r2SCAN+rVV10 predicts that a shorted metal-ferroelectric-metal structure of Pca2_1 HfO2(001) with W(110) as top and bottom electrodes (8 cation planes thick, bcc W strained to fit the film, abrupt single-domain model, polarization counted from cubic fluorite, with 1/2 H added for each outermost cation at its top interface, polarized away from the top interface, at the interface that the polarization points away from) (remark: not checked against measurements) has a film–electrode spacing, measured from the outermost cations to the first electrode plane of 2.85 Å, a corrugation of the electrode plane nearest the film of 0.29 Å, a net charge of the nearer electrode half by Bader partitioning, normalised to interface area of 4.43 e/nm², an average Bader charge per H atom in the film's outermost H layer of -0.47 e, an average Bader charge per O atom in the film's outermost O layer of -1.25 e and a max. height of film H above the film's terminating cation layer of 1.44 Å.
r2SCAN+rVV10 gives a wurtzite Al0.67Sc0.33N(0001) film sandwiched between two Pt(111) electrodes under short-circuit boundary conditions (8 cation planes thick, ordered alloy with zigzag chains of the rarer cation, fcc Pt strained to fit the film, abrupt single-domain model, with Ti in place of the metal of the electrode's first plane at its top interface, polarized toward the top interface, at the interface that the polarization points toward) (remark: not checked against measurements; an electrode reconstructed) a film–electrode spacing, measured from the outermost cations to the first electrode plane of 2.41 Å, a corrugation of the electrode plane nearest the film of 0.63 Å, a net charge of the nearer electrode half by Bader partitioning, normalised to interface area of 1.58 e/nm², an average Bader charge per N atom in the film's outermost N layer of -2.24 e and a max. height of film N above the film's terminating cation layer of -0.43 Å.
r2SCAN+rVV10 gives a shorted capacitor of tetragonal (P4mm) KNbO3 (001) between Ru-ended RuAl(001) electrodes (16 cation planes thick, ending in NbO2 below and KO above, CsCl-type RuAl strained to fit the film, abrupt single-domain model, polarized away from the top interface, at the interface that the polarization points toward) (remark: not checked against measurements; the electrode is strained by up to 5.8%) a film–electrode spacing, measured from the outermost cations to the first electrode plane of 1.95 Å, a corrugation of the electrode plane nearest the film of 0.00 Å, a net charge of the nearer electrode half by Bader partitioning, normalised to interface area of 0.28 e/nm², an average Bader charge per O atom in the film's outermost O layer of -1.16 e and a max. height of film O above the film's terminating cation layer of -0.15 Å.
r2SCAN+rVV10 gives a shorted capacitor of polar (Pca21) Hf0.5Zr0.5O2 (001) between W(110) electrodes (8 cation planes thick, ordered alloy, bcc W strained to fit the film, abrupt single-domain model, polarization counted from cubic fluorite, with Hf in place of all the outermost cations at its top interface, polarized toward the top interface, at the interface that the polarization points away from) (remark: not checked against measurements) a film–electrode spacing, measured from the outermost cations to the first electrode plane of 2.80 Å, a corrugation of the electrode plane nearest the film of 0.24 Å, a net charge of the nearer electrode half by Bader partitioning, normalised to interface area of 3.24 e/nm², an average Bader charge per O atom in the film's outermost O layer of -1.25 e and a max. height of film O above the film's terminating cation layer of 1.49 Å.
r2SCAN+rVV10 predicts that a T-phase (P4mm) PbZr0.5Ti0.5O3 (001) layer between two grounded V (001) contacts (17 cation planes thick, ending in PbO, ordered alloy, bcc V strained to fit the film, single domain, at the interface that the polarization points toward) (remark: not checked against measurements; the electrode is strained by up to 5.3%; an interface reacted) has a film–electrode spacing, measured from the outermost cations to the first electrode plane of 2.38 Å, a corrugation of the electrode plane nearest the film of 0.70 Å, a net charge of the nearer electrode half by Bader partitioning, normalised to interface area of 2.07 e/nm², an average Bader charge per O atom in the film's outermost O layer of -1.25 e and a max. height of film O above the film's terminating cation layer of -0.03 Å.
r2SCAN+rVV10 predicts that a shorted capacitor of tetragonal (P4mm) BaTiO3 (001) between Ru(0001) electrodes (11 cation planes thick, ending in TiO2, hcp Ru strained to fit the film, abrupt single-domain model, at the interface that the polarization points toward) (remark: not checked against measurements) has a film–electrode spacing, measured from the outermost cations to the first electrode plane of 2.21 Å, a corrugation of the electrode plane nearest the film of 0.25 Å, a net charge of the nearer electrode half by Bader partitioning, normalised to interface area of 1.42 e/nm², an average Bader charge per O atom in the film's outermost O layer of -1.21 e and a max. height of film O above the film's terminating cation layer of 0.15 Å.
r2SCAN+rVV10 gives a short-circuited WN(0001)/ZnO(0001)/WN(0001) capacitor with a wurtzite film and N-terminated electrodes (8 cation planes thick, NiAs-type WN strained to fit the film, abrupt single-domain model, at the interface that the polarization points away from) (remark: not checked against measurements; an electrode reconstructed) a film–electrode spacing, measured from the outermost cations to the first electrode plane of 2.95 Å, a corrugation of the electrode plane nearest the film of 0.32 Å, a net charge of the nearer electrode half by Bader partitioning, normalised to interface area of 2.29 e/nm², an average Bader charge per O atom in the film's outermost O layer of -1.21 e and a max. height of film O above the film's terminating cation layer of 0.51 Å.
r2SCAN+rVV10 predicts that a shorted capacitor of polar (Pca21) Hf0.5Zr0.5O2 (001) between Ti-ended TiN(111) electrodes (8 cation planes thick, ordered alloy, rock-salt TiN strained to fit the film, single domain, polarization counted from cubic fluorite, with Sn in place of all the outermost cations at its top interface, polarized toward the top interface, at the interface that the polarization points away from) (remark: not checked against measurements; an interface reacted) has a film–electrode spacing, measured from the outermost cations to the first electrode plane of 2.80 Å, a corrugation of the electrode plane nearest the film of 0.16 Å, a net charge of the nearer electrode half by Bader partitioning, normalised to interface area of 6.20 e/nm², an average Bader charge per O atom in the film's outermost O layer of -1.40 e and a max. height of film O above the film's terminating cation layer of 1.70 Å.
r2SCAN+rVV10 predicts that a polar orthorhombic Hf0.5Zr0.5O2(111) thin film (space group Pca2_1) with iridium (111) top and bottom electrodes shorted together (6 cation planes thick, ordered alloy, fcc Ir strained to fit the film, abrupt single-domain model, polarization counted from cubic fluorite, with 1/2 O added for each outermost cation at its top interface, polarized toward the top interface, at the interface that the polarization points away from) (remark: not checked against measurements) has a film–electrode spacing, measured from the outermost cations to the first electrode plane of 2.96 Å, a corrugation of the electrode plane nearest the film of 0.15 Å, a net charge of the nearer electrode half by Bader partitioning, normalised to interface area of 0.80 e/nm², an average Bader charge per O atom in the film's outermost O layer of -1.21 e and a max. height of film O above the film's terminating cation layer of 1.03 Å.